Computed values

Compound; System; Functional; Remark; Polar angle of the tail axis measured from the substrate normal [degrees]
ZrO2(-111) (monoclinic, clean surface); ordered monolayer of the phosphonic acid C8H19O3P (R-PO(OH)2 → RPO3H* + H*, R = octyl, H* on a surface anion), 2.25 molecules per nm², 1 per cell; rev-vdW-DF2; "this kind of calculation missed its lab check; such tilts were far too large; protons moved, so the layer isn't quite the equation's product"; 67
bare α-Al2O3(0001); ordered monolayer of the amine C12H27N (R-NH2 → RNH2*, R = dodecyl), 2.56 molecules per nm², 1 per cell; rev-vdW-DF2; "this kind of calculation missed its lab check; such tilts were far too large"; 64
bare Co(0001); ordered monolayer of the alcohol C4H10O (R-OH → RO* + ½ H2, R = butyl), 3.81 molecules per nm², 1 per cell; rev-vdW-DF2; "this kind of calculation missed its lab check; such tilts were far too large"; 51
bare W(110) surface; ordered monolayer of the alkyne C12H5F17 (R-C≡CH → RCC* + ½ H2, R = 1H,1H,2H,2H-perfluorodecyl), 2.83 molecules per nm², 1 per cell; rev-vdW-DF2; "this kind of calculation missed its lab check; such tilts were far too large"; 47